crystal & space group & case & theory & remark & result \\
\hline
a free-standing (011) film of 8 cation layers cut from polar orthorhombic (Pca21) Hf0.5Zr0.5O2 & - & polar axis c, Hf and Zr in alternate planes, with 1 H2O taken up on each face per 37 Å² cell & one-shot HSE06 on r2SCAN+rVV10 orbitals and geometries & the same calculation in r2SCAN+rVV10 missed its lab check; includes the effect of the field from its faces' net charge; the bare film is only metastable; it may have no barrier to the lower form; only metastable & total-energy change on adsorption per H$_{2}$O added to the pristine slab (negative if stabilizing) -1.802 eV \\
Mn substituting for Sc at the coincidence interface of Al3Sc(111) with Ti(0001) & - & one solute atom per 0.87 nm², matched at 1:4 surface cells, rotated by 0°, Ti strained by -1.6% and -1.6% & r²SCAN & this method missed its lab check; an idealized interface, with no sites tried inside the Ti; the conductor would break within itself first & Rice-Wang strengthening energy per solute atom (positive = strengthening, negative = embrittling), solute remaining on the Ti surface 2.10 eV; Δ(2γ_int), solute on the Ti fracture surface 0.39 J/m^2 \\
the gas-phase ligand exchange Hf(N(CH3)2)4 + AlI3 → Hf(N(CH3)2)3I + Al(N(CH3)2)I2 & - & - & r2SCAN-D4//ωB97X-D3(BJ) & not checked against measurements & Δ$_{r}$H(298 K) -70.1 kJ/mol \\
(101) surface of α-cristobalite SiO$_{2}$ with 4.9 Q³ silanols/nm² & - & gain peak (mostly the O-H stretch of hydrogen-bonded OH bonded to Si) in the infrared difference spectrum (after less before, reacting groups only, field normal to the surface, 20 cm-1 line width) of the step O-Hf(C5H5)(OH)2* + H2O → O-Hf(OH)3* + CpH (earlier: HfCp(NMe2)3 binds at O-H and loses NMe2 as HNMe2, then H2O replaces the grafted group's NMe2 with OH, releasing HNMe2 (twice)), 1.6 nm² cell & r2SCAN+rVV10 & not checked against measurements; the product may have lower forms & increase in infrared intensity per cell (equivalent single line of the same height) 440 km/mol \\
NbC & Fm-3m & Be migration by the vacancy mechanism, on Nb's site, paired with a vacancy of Nb & r²SCAN & not checked against measurements & E$_{b}$(solute–vacancy), with E$_{b}$ > 0 for attraction -0.14 eV \\
reaction RuCp2* → Ru(cyclo[CCHCHCHCH])(Cp)* + H* on Ru(10-15) precovered with 8.9 NH per nm² & - & 1.69 nm² cell & r2SCAN+rVV10//rev-vdW-DF2 & the same calculation in rev-vdW-DF2 missed its lab check on clean surfaces' barriers; the clean surface was searched harder than the layer; it binds differently on the clean surface & transition-state energy relative to that on the clean surface, both referenced to the gas phase 3.31 eV \\
the reaction CH2C(OH)CHCO* → CH2C(O)CHCO* + H* on Rh(100) & - & - & non-spin-polarized r2SCAN+rVV10//rev-vdW-DF2 in VASP & the same calculation in rev-vdW-DF2 missed its lab check; these minima needn't be the lowest & forward barrier height from the neighboring reactant-side minimum to the saddle point 0.496 eV; transition-state energy relative to the local minimum just after it on the reaction path 1.153 eV \\
MgZnSe2 & P-4m2 & F on Se's site, an ordered alloy & r2SCAN+rVV10 with HSE06 band edges & the host's gap may be too narrow; this method missed its lab check & (1+/1-) thermodynamic transition level above the valence band edge 2.40 eV; (1+/1-) thermodynamic transition level below the conduction band edge 0.55 eV \\
V_O + S near the interface of a-SiO$_{2}$ on a-InGaZnO$_{4}$ & - & 0.7 Å into the amorphous InGaZnO4 from interface 2 & HSE06 & one site in one model; a metastable level; this method missed its lab check & ε(+1/0) − E$_{VBM}$, a-InGaZnO$_{4}$ 1.13 eV \\
LaF3(0001) & - & ligand transfer F* + HBr → Br* + HF, which hands Br to a top La atom (originally bonded to 9 F), 1.33 nm² cell & HSE06-D3(BJ)//r2SCAN+rVV10 & r2SCAN+rVV10 missed its lab check on barriers; a lower path may exist; a more strongly bound state lies off this path & overall energy barrier, desorption included (largest energy rise from any state to any later state) 0.47 eV \\
C-type Y$_{2}$O$_{3}$ & - & Ge at the Y position (Ge$_\text{Y}$), on the Y site with 6 O neighbours at a mean 2.28 Å, net spin 0 μB at charge +1 and 1 μB at charge 0 & r²SCAN & one charge is never the lowest (negative U); such values missed their lab check & E$_{rel}$ (q = +1, from the q = 0 geometry) 2.27 eV \\
anatase-phase TiO$_{2}$ in which 1 Lu and 1 Ta replace Ti atoms in a cell of 16 formula units & - & lowest arrangement found, stress-free & PBEsol & the same calculation in r2SCAN+rVV10 missed its lab check; the rutile cell can't hold a distortion that may lower it; these methods wrongly put other TiO2 phases below rutile & relative phase energy E − E(rutile) -54.0 meV per formula unit \\